Calculated properties

Crystal, Symmetry, Case, Method, Remark, Result, experiment
monoclinic Br2 Cu1 Ga1 I2, "C2/m, #12", -, vdW-DF-cx, doubtful: the cell and its end members may not have kept one structure, mixing enthalpy with respect to C2/m CuGaBr₄ and C2/m CuGaI₄ 6.913 meV atom⁻¹, -
tetragonal La1 Sb1 Te1 (1 0 0), "P4/nmm, #129", slab thickness = 6.5 Å, DFT (PBE), -, WF 4.2 eV, -
monoclinic Se4 Ta1 W1, "C2/m, #12", "2D sheet, 2 ML", DFT-LDA, -, mean density of states in a window of roughly ±0.2 eV centred on EF 0.551 states/eV per atom, -
orthorhombic O2 Ti1 (0 1 0), "Pnma, #62", slab thickness = 3.8 Å, DFT (PBE), -, ionisation energy 7.8 eV, O2 Ti1 (phase not stated): ionisation energy = 7.3 eV
trigonal ordered Ge₀.₅SiSn₀.₅C, "P3m1, #156", "antimony on the germanium site (SbGe), on 1 of 9 sublattice sites", optB88-vdW, doubtful: it includes the strain energy of another functional's geometry, ΔE_sub 1.7 eV, -
MoSi2-type Au₂Al (0 0 1), -, slab thickness = 17.4 Å, r2SCAN meta-GGA, -, mean density of states in a window of roughly ±0.2 eV centred on EF 0.258 states/eV per atom, -
AgO, P21/c, "(001) surface, 5.4 Å film", r2SCAN meta-GGA, -, average nearest-neighbour interatomic distance 2.058 Å; vertical distance between the film's topmost and bottommost nuclei 4.123 Å; shortest nearest-neighbor distance 2.020 Å, -
monoclinic Ge3 Si11, "Cm, #8", "boron on the silicon site (BSi) (site 2 of 11), on 1 of 22 sublattice sites", DFT (PBEsol), -, a 27.32 Å; unit cell dimension b 3.829 Å; unit cell dimension c 5.424 Å; mean distance between the dopant and its 4 nearest neighbours 2.062 Å; volumetric strain based on volume per atom -3.347 %, -
trigonal C1 Cr1 Hf2 N2, "P3m1, #156", -, DFT (PBEsol), -, a 3.173 Å; unit cell dimension c 7.349 Å; volumetric mass density 11.64 g cm⁻³; average nearest-neighbour interatomic distance 2.151 Å; shortest nearest-neighbor distance 2.063 Å, -
Cd1 Se1, -, "film, in (10-10) orientation,, thickness ≈ 11 Å", DFT (PBEsol), -, electron affinity 4.6 eV, -
orthorhombic ordered GaP₀.₄As₀.₄Sb₀.₂ (1 0 0), "Imm2, #44", slab thickness = 4.0 Å, PET-MAD-S 1.6 (machine-learned potential), -, surface formation energy 0.6 J/m², -
trigonal ordered AlP₀.₂₅As₀.₅Sb₀.₂₅, "P3m1, #156", "neutral aluminum vacancy defect (VAl) (next to 4 As), supercell size: 32 atoms", PBE+D3(BJ), "doubtful: the moment doesn't fit the electron count, so bands are partly filled on this k-mesh", net spin magnetization integrated over the cell 0.831 μ_B; maximum spin magnetic moment on a single atom 0.173 μ_B, -